Calculated properties

Formula	Symmetry	Method	Mixing energy relative to Nb4AsP3 and Ta4AsP3 in the Cm structure [meV/atom]
Ta3NbAsP3	Cm	r²SCAN	0.334